First-principles data

the reaction Ru(EtCp)* + O* → Ru(cyclo[C(CHCH3)CHCHCHCH])* + OH* on Ru(10-11) was studied in optB88-vdW//rev-vdW-DF2 (remark: this method puts whole depositions too far uphill), where its reaction energy (each species adsorbed separately) equals 0.26 eV.